According to r²SCAN, Sc₃In₂N₅ in Immm has a lowest optical phonon frequency at Γ (imaginary shown as negative) of 112.1 cm-1, a mean electronic dielectric constant ε∞ of 8.610 and an orientationally averaged refractive index in the long-wavelength limit of 2.934.
According to PET-OMat-S (machine-learned potential), La₄Os₄AlGa in C2 has a Hill-averaged shear modulus GH of 26.62 GPa, a modulus of elasticity (Hill average) of 72.74 GPa, a Poisson's ratio from the Hill-averaged bulk and shear moduli of 0.366, a longitudinal sound velocity vl (polycrystalline) of 3.507 km/s, a S-wave velocity of the polycrystalline material of 1.611 km/s and a Debye temperature from elastic constants of 190.3 K.
At the SevenNet-l3i5 (machine-learned potential) level, Ta₂PdSi₂ in P4/mbm shows a ΔEf of -0.48 eV/atom.
According to r2SCAN-L, AuCu3-type LuGa₃ (keeping the UGa₃ lattice) has a calculated energy gap of 0.00 eV. In the lab, unstrained LuGa3 (Pm-3m) shows a band gap of 0 eV (a metal, no gap).